First-principles data

| Compound | Space group | Case | Theory | Result |
|---|---|---|---|---|
| SrPtAu11 | P-1 | - | vdW-DF-cx | D(E) averaged from about 0.4 eV below to about 0.4 eV above EF 0.284 states/eV per atom |
| Sr8Si3GeO16 | P1 | - | HSE | theoretical energy gap 6.02 eV |
| HfIrCoAl | I-4m2 | - | GGA-PBEsol | B0 206 GPa |
| CoNiAs | F-43m | Pd dopant on a Co site, site fraction 1/8 | r²SCAN | lattice parameter a 5.407 Å; ⟨dNN⟩ (dopant site, 4-fold coordination) 2.435 Å; per-atom volume change ΔV/V0 2.260 % |